Calculated properties

Compound	Symmetry	Case	Functional	Remark	Result
AgHfZr	I4mm	-	PET-MAD-S 1.6 (machine-learned potential)	without LO-TO splitting	highest-frequency Γ mode without LO–TO splitting 184 cm⁻¹
C4H6	C2/m	-1.5% biaxial strain in the (001) plane	HISS	doubtful	orientationally averaged effective hole mass (harmonic average) 1.190 m_e
ordered Ge0.875Si0.125	Cm	uniaxially strained by +2.25% along [100]	r2SCAN	-	theoretical energy band gap 0.31 eV
Pb4CdSeTe4	I4/mmm	-	SCAN	-	mean atomic volume 32.5 Å3/atom
Hf2MoGe2	P4/mbm	-	r2SCAN	-	density 11.44 g/cc; ⟨dNN⟩ 2.603 Å; lattice parameter along the a axis 6.774 Å; lattice constant c 3.783 Å; average distance from the Mo site to its 4 nearest neighbors 2.650 Å
Cd2HgS4Sn	Cmmm	-	r2SCAN	-	density 6.540 g/cc; ⟨dNN⟩ 2.760 Å; lattice parameter along the a axis 7.827 Å; cell parameter along the b axis 11.08 Å; lattice constant c 3.936 Å; average distance from the Cd site to its 6 nearest neighbors 2.774 Å
In5LaSr4	P4/mmm	-	MACE-MPA-0 (machine-learned potential)	-	VRH shear modulus G 17.98 GPa; VRH-averaged elastic modulus E 44.49 GPa; elastic stiffness constant C11 40.65 GPa; elastic stiffness constant C12 21.27 GPa; elastic stiffness constant C13 21.34 GPa; elastic stiffness constant C33 44.69 GPa
ordered Cd0.625Hg0.375S	P3m1	under biaxial strain of +1.6% in the (11-20) plane, other dimensions fixed	PBEsol	-	energy relative to the unstrained structure 4.643 meV/atom; direction-averaged in-plane stress σip (positive for tension) 2.011 GPa
BiInTe2	C2/c	-	PBEsol	-	density of states N(E) averaged over approximately EF ± 0.2 eV 0.417 states/eV per atom
BaCu2O2	I41/amd	on the lattice of SrCu2O2	r2SCAN+D4	-	orientationally averaged effective hole mass (harmonic average) 0.721 m_e
Nb11W	Immm	ε = +1.5% along [010], all other strain components zero	PBEsol	-	density of states N(E) averaged over approximately EF ± 0.4 eV 1.323 states/eV per atom; energy relative to the unstrained structure 2.953 meV/atom; uniaxial stress σ (positive in tension) 3.466 GPa
Ni8W	I4/mmm	uniaxially strained by -1.2% along [100]	HSE06	-	mean atomic volume 10.9 Å3/atom
SrCu2GeSb2	P-3m1	+1% biaxial strain in the (0001) plane	HSE06	-	mean atomic volume 23.2 Å3/atom
AlIn2Sb3	Cm	-	PBEsol	-	mean atomic volume 32.7 Å3/atom
Al2Ba2O9SnSr	P-3m1	+0.75% biaxial strain parallel to (0001)	PBEsol	-	mean atomic volume 12.4 Å3/atom
Be3Hg2S4Se	I-4m2	-	r2SCAN	-	minimum optical phonon frequency ω_min at the Γ point (imaginary modes negative) 22.49 cm⁻¹